Crystal & Space group & Theory & Remark & ΔH$_{mix}$ relative to BaSrTi$_2$O$_6$ (P4/mmm) and BaCaTi$_2$O$_6$ (P4/mmm) [meV per atom] \\
\hline
Ba2SrCaTi4O12 & I4/mmm & B3LYP & doubtful: it includes the strain energy of another functional's geometry & 0.258 \\